{"compound": "H₃PO₄-mediated Si–N bond cleavage in the Si(NH₂)₂F-NHSiH₃ cluster model of SiN_x in water", "system": "explicit solvation by 6 further H2O, 1 mol dm⁻³ etchant, by an associative mechanism", "method": "ωB97M-V/SMD//B3LYP-D4", "remark": "this method missed its lab check", "ΔGRC relative to isolated reactants (T = 25 °C) [kJ/mol]": 13.1, "relative Gibbs energy of TS1 (Si-O formation, 25 °C, separated reactants taken as zero) [kJ/mol]": 13.7, "relative Gibbs energy of intermediate 1 (adduct, 25 °C, separated reactants = 0) [kJ/mol]": -34.0, "relative Gibbs energy of TS2 (hydrogen transfer, 25 °C, separated reactants as zero) [kJ/mol]": -23.5, "relative free energy at 25 °C of the adduct formed as the second intermediate, with the sum of the isolated reactants set to zero [kJ/mol]": -59.1, "Gibbs energy of the third activated complex (Si-O bond forming) minus the summed Gibbs energies of the individual reactants at 25 °C [kJ/mol]": -27.4}
{"compound": "wet-chemical oxidation of the Si-C bond of Si(OH)₂F-CH₃ (low-k organosilicate cluster model) by aqueous HO₂⁻", "system": "1 M etchant, +3 explicit H2O, multi-step oxidation", "method": "DLPNO-CCSD(T)/CBS//B3LYP-D4 plus ωB97M-V/SMD solvation", "remark": "this method missed its lab check", "ΔGRC relative to isolated reactants (T = 25 °C) [kJ/mol]": -16.5, "relative Gibbs energy of TS1 (Si-O formation, 25 °C, separated reactants taken as zero) [kJ/mol]": 18.8, "G_rel of the intermediate (adduct, 25 °C, separated reactants as reference) [kJ/mol]": -8.3, "relative free energy of the second TS (reference: separated reactants), C–O bond forming as the Si–C and O–O bonds break, with transfer of H, 25 °C [kJ/mol]": 87.9, "ΔG of the product complex vs. separated reactants (25 °C) [kJ/mol]": -349.1}
{"compound": "Si–O bond rupture in the Si(OH)₃-OSi(NH₂)₃ cluster model of silicon oxynitride on reaction with H2O in aqueous medium", "system": "in neat water with 3 additional explicit waters, associative route", "method": "ωB97M-V/C-PCM//B3LYP-D4", "remark": "this method missed its lab check", "ΔGRC relative to isolated reactants (T = 25 °C) [kJ/mol]": 2.7, "relative Gibbs energy of intermediate 1 (adduct, 25 °C, separated reactants = 0) [kJ/mol]": 60.7, "free energy of the second transition state (2 hydrogen transfers) with respect to the isolated reactants at 25 °C [kJ/mol]": 83.5, "relative free energy at 25 °C of the adduct formed as the second intermediate, with the sum of the isolated reactants set to zero [kJ/mol]": 39.2, "Gibbs free energy change from the isolated reactants to transition state 3 (silicon–oxygen bond scission) at 25 °C [kJ/mol]": 63.0, "ΔG of the product complex vs. separated reactants (25 °C) [kJ/mol]": 18.0}
{"compound": "the aqueous cleavage of the Si-C bond of Si(OH)2-CH2 in the ring Si(OH)2CH2(SiH2CH2) (a cluster model of SiC or SiCO) by water", "system": "3 further explicit waters, in pure water, direct path with no adduct", "method": "r²SCAN-D4/SMD//B3LYP-D4", "remark": "this method missed its lab check", "ΔGRC relative to isolated reactants (T = 25 °C) [kJ/mol]": 9.2, "GTS − G_reactants (separated reactants) for Si-O formation with Si-C scission and 4 H transfers at 25 °C [kJ/mol]": 111.6, "ΔG of the product complex vs. separated reactants (25 °C) [kJ/mol]": -151.4}
{"compound": "neutral Ge–O bond hydrolysis in Ge(OH)–OGeOH (GeO cluster model) in water", "system": "in neat water with 3 additional explicit waters, associative route", "method": "PBE0-D3(BJ)/SMD//B3LYP-D4", "remark": "this method missed its lab check", "ΔGRC relative to isolated reactants (T = 25 °C) [kJ/mol]": 17.2, "relative Gibbs energy of intermediate 1 (adduct, 25 °C, separated reactants = 0) [kJ/mol]": -12.4, "free energy of the second transition state (3 hydrogen transfers) with respect to the isolated reactants at 25 °C [kJ/mol]": 13.8, "relative free energy at 25 °C of the adduct formed as the second intermediate, with the sum of the isolated reactants set to zero [kJ/mol]": -8.0, "Gibbs energy of the third transition state relative to the separated reactants (Ge-O forms and Ge-O breaks, 25 °C) [kJ/mol]": 12.7, "ΔG of the product complex vs. separated reactants (25 °C) [kJ/mol]": -3.5}
{"compound": "neutral Si–O bond hydrolysis in SiH₂(GeH₃)–OH (SiGe cluster model) in water", "system": "in neat water with 3 additional explicit waters, associative route", "method": "ωB97M-V/C-PCM//B3LYP-D4", "remark": "this method missed its lab check", "ΔGRC relative to isolated reactants (T = 25 °C) [kJ/mol]": 18.5, "G_rel of the intermediate (adduct, 25 °C, separated reactants as reference) [kJ/mol]": 97.3, "ΔG of the product complex vs. separated reactants (25 °C) [kJ/mol]": 17.4}
{"compound": "NH₃-facilitated water attack on cluster-modeled SiO₂ (Si(OSiH₃)₃-OSiH₃) with Si-O bond rupture in an aqueous medium", "system": "explicit solvation by 3 further H2O, 1 mol dm⁻³ etchant, by an associative mechanism", "method": "LC-ωPBE-D3(BJ)/SMD//B3LYP-D4", "remark": "this method missed its lab check", "ΔGRC relative to isolated reactants (T = 25 °C) [kJ/mol]": 37.3, "Gibbs free energy of the first transition state (Si-O bond formation and H transfer) relative to the separated reactants at 25 °C [kJ/mol]": 67.8, "G_rel of the intermediate (adduct, 25 °C, separated reactants as reference) [kJ/mol]": 29.4, "Gibbs free energy of TS2 (Si–O bond cleavage) relative to the separated reactants at 25 °C [kJ/mol]": 66.8, "ΔG of the product complex vs. separated reactants (25 °C) [kJ/mol]": 14.6}
{"compound": "NH₃-mediated hydrolytic Ge–Ge scission of Ge(GeH₃)₂(OH)-GeH₃, a cluster model for germanium, in water", "system": "explicit solvation by 3 further H2O, 1 mol dm⁻³ etchant, by an associative mechanism", "method": "ωB97M-V/SMD//B3LYP-D4", "remark": "this method missed its lab check", "ΔGRC relative to isolated reactants (T = 25 °C) [kJ/mol]": 18.7, "relative Gibbs energy of intermediate 1 (adduct, 25 °C, separated reactants = 0) [kJ/mol]": 65.4, "ΔG(TS2, Ge–Ge cleavage) vs. separated reactants at 25 °C [kJ/mol]": 103.3, "ΔG of the second intermediate vs. separated reactants (bond broken, new group bound to the center, 25 °C) [kJ/mol]": 92.0, "Gibbs energy ΔG of transition state 3 (hydrogen transfer step) with respect to infinitely separated reactants at 25 °C [kJ/mol]": 118.0, "ΔG of the product complex vs. separated reactants (25 °C) [kJ/mol]": 17.2}
{"compound": "aqueous cleavage of the Si-O bond of SiH(SiH3)2-OH (a cluster model of silicon) by acid hydrolysis with H3O⁺", "system": "explicit solvation by 3 further H2O, 1 mol dm⁻³ etchant, by an associative mechanism", "method": "ωB97M-V/SMD//B3LYP-D4", "remark": "this method missed its lab check; probably too high, as the hydronium must stay beside the bond", "ΔGRC relative to isolated reactants (T = 25 °C) [kJ/mol]": 29.2, "Gibbs free energy of the first transition state (Si-O bond formation and H transfer) relative to the separated reactants at 25 °C [kJ/mol]": 53.6, "G_rel of the intermediate (adduct, 25 °C, separated reactants as reference) [kJ/mol]": 43.5, "G(TS2) − G(separated reactants) for Si–O bond breaking with H transfer at 25 °C [kJ/mol]": 53.2, "ΔG of the product complex vs. separated reactants (25 °C) [kJ/mol]": 30.9}
{"compound": "NH₃-promoted Si–C hydrolysis in water of Si(OH)₂F-CH₃ (a cluster model of low-k organosilicate glass)", "system": "explicit solvation by 3 further H2O, 1 mol dm⁻³ etchant, by an associative mechanism", "method": "LC-ωPBE-D3(BJ)/SMD//B3LYP-D4", "remark": "this method missed its lab check", "ΔGRC relative to isolated reactants (T = 25 °C) [kJ/mol]": 13.0, "Gibbs free energy of the first transition state (Si-O bond formation and H transfer) relative to the separated reactants at 25 °C [kJ/mol]": 48.7, "G_rel of the intermediate (adduct, 25 °C, separated reactants as reference) [kJ/mol]": 33.1, "Gibbs free energy change ΔG on going from the separated reactants to the second TS (Si–C scission and hydrogen transfer) at 25 °C [kJ/mol]": 157.3, "ΔG of the product complex vs. separated reactants (25 °C) [kJ/mol]": -74.6}
{"compound": "the aqueous cleavage of the Sn-O bond of Sn(OH)3-OSn(OH)3 (a cluster model of SnO2) by HF", "system": "6 further explicit waters, etchant at 1 mol/L, a path on which the metal first binds the new group", "method": "r²SCAN-D4/SMD//B3LYP-D4", "remark": "this method missed its lab check; includes the metal's uptake of water; the metal may hold too few waters; forms with a further bridge, which can be much lower, were left out", "ΔGRC relative to isolated reactants (T = 25 °C) [kJ/mol]": -131.4, "relative Gibbs free energy of TS1 (Sn-F bond forming and 2 H transfers, 25 °C, separated reactants set to zero) [kJ/mol]": -85.9, "relative Gibbs energy of intermediate 1 (bond intact, new group other than H2O on the metal center, 25 °C, separated reactants = 0) [kJ/mol]": -156.4, "ΔG of the second intermediate vs. separated reactants (bond intact, new ligand other than H2O on the metal, 25 °C) [kJ/mol]": -111.7, "ΔG of the product complex vs. separated reactants (25 °C) [kJ/mol]": -133.0}
{"compound": "aqueous cleavage of the Si-O bond of Si-OH at a bridgehead of the cage Si(OSiH2O)3SiH (a cluster model of SiO2) by acid hydrolysis with H3O⁺", "system": "explicit solvation by 3 further H2O, 1 mol dm⁻³ etchant, by an associative mechanism", "method": "PBE0-D3(BJ)/SMD//B3LYP-D4", "remark": "this method missed its lab check; probably too high, as the hydronium must stay beside the bond", "ΔGRC relative to isolated reactants (T = 25 °C) [kJ/mol]": 30.6, "G_rel of the intermediate (adduct, 25 °C, separated reactants as reference) [kJ/mol]": 85.1, "ΔG of the product complex vs. separated reactants (25 °C) [kJ/mol]": 35.7}
{"compound": "In(OH)₂(H₂O)-OZn(OH)(H₂O)₂ cluster (model of an In-, Ga-, Zn- or Sn-based oxide such as IGZO or ITO) undergoing In-O bond cleavage by H₃PO₄ in aqueous solution", "system": "explicit solvation by 3 further H2O, 1 mol dm⁻³ etchant, mechanism in which the metal first coordinates the new ligand", "method": "ωB97M-V/SMD//B3LYP-D4", "remark": "this method missed its lab check; includes the metal's uptake of water; the metal may hold too few waters; forms with a further bridge, which can be much lower, were left out", "ΔGRC relative to isolated reactants (T = 25 °C) [kJ/mol]": -70.7, "relative Gibbs energy of TS1 (In-O formation, 25 °C, separated reactants taken as zero) [kJ/mol]": -56.6, "Gibbs free energy change from the separated reactants to the bond-intact intermediate bearing a new non-water ligand on the metal center at 25 °C [kJ/mol]": -88.9, "G(TS2) − G(separated reactants) for In–O bond breaking with H transfer at 25 °C [kJ/mol]": -55.8, "ΔG of the product complex vs. separated reactants (25 °C) [kJ/mol]": -76.1}
{"compound": "the aqueous oxidation of the Si-Si bond of SiF3-SiH(SiH3)2 (a cluster model of silicon) by HO2⁻", "system": "3 further explicit waters, etchant at 1 mol/L, multistep oxidation", "method": "ωB97M-V/C-PCM//B3LYP-D4", "remark": "this method missed its lab check", "ΔGRC relative to isolated reactants (T = 25 °C) [kJ/mol]": 15.5, "G_rel of the intermediate (adduct, 25 °C, separated reactants as reference) [kJ/mol]": -66.4, "ΔG(TS2) vs. separated reactants (Si–O formation, Si–Si and O–O scission, H transfer, 25 °C) [kJ/mol]": -21.5, "ΔG of the product complex vs. separated reactants (25 °C) [kJ/mol]": -593.8}
{"compound": "HF/H₃PO₄-induced Si–N scission in Si(CH₃)₃-NHSiH₃ (a cluster mimicking SiCN) in aqueous medium", "system": "adduct-free direct pathway, 1 M etchant as a preformed complex, 3 added explicit waters", "method": "ωB97M-V/SMD//B3LYP-D4", "remark": "this method missed its lab check", "ΔGRC relative to isolated reactants (T = 25 °C) [kJ/mol]": 4.5, "relative free energy of the TS (Si-F formation, Si-N cleavage and H transfer, separated reactants = 0, 25 °C) [kJ/mol]": 34.0, "ΔG of the product complex vs. separated reactants (25 °C) [kJ/mol]": -48.3}
{"compound": "Ti-O bond-breaking reaction in wet etching of Ti silicate by aqueous H₃PO₄ (cluster model TiF₃-OSi(OH)₃)", "system": "explicit solvation by 3 further H2O, 1 mol dm⁻³ etchant, mechanism in which the metal first coordinates the new ligand", "method": "ωB97M-V/C-PCM//B3LYP-D4", "remark": "this method missed its lab check; includes the metal's uptake of water; the metal may hold too few waters; forms with a further bridge, which can be much lower, were left out", "ΔGRC relative to isolated reactants (T = 25 °C) [kJ/mol]": -52.8, "relative Gibbs energy of TS1 (Ti-O formation, 25 °C, separated reactants taken as zero) [kJ/mol]": -22.0, "relative Gibbs energy of intermediate 1 (bond intact, new group other than H2O on the metal center, 25 °C, separated reactants = 0) [kJ/mol]": -68.7, "relative Gibbs energy of TS2 (hydrogen transfer, 25 °C, separated reactants as zero) [kJ/mol]": -41.6, "ΔG of the second intermediate vs. separated reactants (bond intact, new ligand other than H2O on the metal, 25 °C) [kJ/mol]": -48.2, "Gibbs free energy change from the isolated reactants to transition state 3 (titanium–oxygen bond scission) at 25 °C [kJ/mol]": -10.7}
{"compound": "Si–As bond cleavage in SiF₃–AsH₂ (cluster model of As-doped Si) by aqueous OH⁻", "system": "explicit solvation by 3 further H2O, 1 mol dm⁻³ etchant, by an associative mechanism", "method": "ωB97M-V/C-PCM//B3LYP-D4", "remark": "this method missed its lab check", "ΔGRC relative to isolated reactants (T = 25 °C) [kJ/mol]": 46.0, "relative Gibbs energy of intermediate 1 (adduct, 25 °C, separated reactants = 0) [kJ/mol]": -75.6, "Gibbs free energy of TS2 (Si–As bond cleavage) relative to the separated reactants at 25 °C [kJ/mol]": -43.1, "ΔG of the second intermediate vs. separated reactants (bond broken, new group bound to the center, 25 °C) [kJ/mol]": -55.8, "relative free energy ΔG of the bond-cleaved intermediate Int3 bearing a new group on the centre at 25 °C (separated reactants taken as zero) [kJ/mol]": -40.9, "ΔG of the product complex vs. separated reactants (25 °C) [kJ/mol]": -156.7}
{"compound": "aqueous oxidation of the Ge-Ge bond of Ge(OGeH3)3-GeH3 (a cluster model of germanium under its native oxide) by H2O2", "system": "1 M etchant, +3 explicit H2O, multi-step oxidation", "method": "PBE0-D3(BJ)/SMD//B3LYP-D4", "remark": "this method missed its lab check", "ΔGRC relative to isolated reactants (T = 25 °C) [kJ/mol]": 13.0, "G_rel of the intermediate (adduct, 25 °C, separated reactants as reference) [kJ/mol]": 79.4, "ΔG(TS2) vs. separated reactants (Ge–O formation, Ge–Ge and O–O scission, H transfer, 25 °C) [kJ/mol]": 108.9, "ΔG of the product complex vs. separated reactants (25 °C) [kJ/mol]": -342.2}
{"compound": "aqueous oxidation of the Si-Si bond of Si(OH)3-SiH2PH2 (a cluster model of phosphorus-doped silicon) by peracetic acid", "system": "1 M etchant, +3 explicit H2O, multi-step oxidation", "method": "r²SCAN-D4/SMD//B3LYP-D4", "remark": "this method missed its lab check", "ΔGRC relative to isolated reactants (T = 25 °C) [kJ/mol]": 11.9, "Gibbs free energy of the first transition state (Si-O bond formation and H transfer) relative to the separated reactants at 25 °C [kJ/mol]": 67.8, "relative Gibbs energy of intermediate 1 (adduct, 25 °C, separated reactants = 0) [kJ/mol]": 43.7, "relative free energy at 25 °C of the adduct formed as the second intermediate, with the sum of the isolated reactants set to zero [kJ/mol]": 37.1, "Gibbs energy of the third transition state relative to the separated reactants (Si-O forming, Si-Si breaking, O-O breaking and H transfer, 25 °C) [kJ/mol]": 31.3, "ΔG of the product complex vs. separated reactants (25 °C) [kJ/mol]": -525.2}
{"compound": "H₂O₂/HF oxidation of the Ge-H bond in the SiGe cluster model Ge(SiH₃)₃-H, in water", "system": "3 more explicit waters, c(etchant) = 1 mol/L, etchant preassembled, oxidation in one step", "method": "ωB97M-V/C-PCM//B3LYP-D4", "remark": "this method missed its lab check", "ΔGRC relative to isolated reactants (T = 25 °C) [kJ/mol]": 40.9, "ΔG of the product complex vs. separated reactants (25 °C) [kJ/mol]": -330.0}
{"compound": "H₃PO₄-mediated Si–O bond scission in the SiO₂ model cluster Si(OH)₃-OSi(OH)₂F in water", "system": "explicit solvation by 3 further H2O, 1 mol dm⁻³ etchant, by an associative mechanism", "method": "PBE0-D3(BJ)/SMD//B3LYP-D4", "remark": "this method missed its lab check", "ΔGRC relative to isolated reactants (T = 25 °C) [kJ/mol]": -5.5, "relative Gibbs free energy of TS1 (Si-O bond forming and 2 H transfers, 25 °C, separated reactants set to zero) [kJ/mol]": 57.9, "relative Gibbs energy of intermediate 1 (adduct, 25 °C, separated reactants = 0) [kJ/mol]": 31.6, "relative free energy at 25 °C of the adduct formed as the second intermediate, with the sum of the isolated reactants set to zero [kJ/mol]": 48.2, "Gibbs free energy of TS3 (Si-O bond cleavage and H transfer) relative to the separated reactants at 25 °C [kJ/mol]": 64.5, "ΔG of the product complex vs. separated reactants (25 °C) [kJ/mol]": 9.2}
{"compound": "the aqueous cleavage of the Ti-O bond of Ti(OH)3-OTi(OH)3 (a cluster model of TiO2) by F⁻", "system": "6 further explicit waters, etchant at 1 mol/L, a path on which the metal first binds the new group", "method": "LC-ωPBE-D3(BJ)/SMD//B3LYP-D4", "remark": "this method missed its lab check; includes the metal's uptake of water; the metal may hold too few waters; forms with a further bridge, which can be much lower, were left out", "ΔGRC relative to isolated reactants (T = 25 °C) [kJ/mol]": -0.6, "relative Gibbs energy of TS1 (Ti-F formation, 25 °C, separated reactants taken as zero) [kJ/mol]": 9.4, "Gibbs free energy change from the separated reactants to the bond-intact intermediate bearing a new non-water ligand on the metal center at 25 °C [kJ/mol]": -27.1, "Gibbs free energy of TS2 (Ti–O bond cleavage) relative to the separated reactants at 25 °C [kJ/mol]": 11.2, "ΔG of the product complex vs. separated reactants (25 °C) [kJ/mol]": 3.7}
{"compound": "the aqueous cleavage of the Al-P bond of AlCl2(H2O)-PH2 (a cluster model of AlP) by HF", "system": "3 further explicit waters, etchant at 1 mol/L, a path on which the metal first binds the new group", "method": "DLPNO-CCSD(T)/CBS//B3LYP-D4 plus ωB97M-V/SMD solvation", "remark": "this method missed its lab check; includes the metal's uptake of water; the metal may hold too few waters", "ΔGRC relative to isolated reactants (T = 25 °C) [kJ/mol]": 6.9, "free energy of the first TS referenced to the isolated reactants, 3 H transferred, T = 25 °C [kJ/mol]": 18.0, "ΔG(INT1) relative to the separated reactants, bond intact and no new ligand but water on the metal, 25 °C [kJ/mol]": -63.1, "free energy of the Al–F bond-forming/H-transfer transition state TS2 at 25 °C relative to the reactants at infinite separation [kJ/mol]": -6.5, "ΔG of the second intermediate vs. separated reactants (bond intact, new ligand other than H2O on the metal, 25 °C) [kJ/mol]": -95.2, "ΔG of the product complex vs. separated reactants (25 °C) [kJ/mol]": -120.8}
{"compound": "NH₂O⁻-mediated Si–O bond scission in the SiO₂ model cluster Si(OSiH₃)₃-OH in water", "system": "explicit solvation by 3 further H2O, 1 mol dm⁻³ etchant, by an associative mechanism", "method": "ωB97M-V/C-PCM//B3LYP-D4", "remark": "this method missed its lab check", "ΔGRC relative to isolated reactants (T = 25 °C) [kJ/mol]": -35.5, "Gibbs free energy of the first transition state (Si-O bond formation and H transfer) relative to the separated reactants at 25 °C [kJ/mol]": 10.9, "G_rel of the intermediate (adduct, 25 °C, separated reactants as reference) [kJ/mol]": -13.3, "Gibbs free energy of TS2 (Si–O bond cleavage) relative to the separated reactants at 25 °C [kJ/mol]": 51.7, "ΔG of the product complex vs. separated reactants (25 °C) [kJ/mol]": 34.8}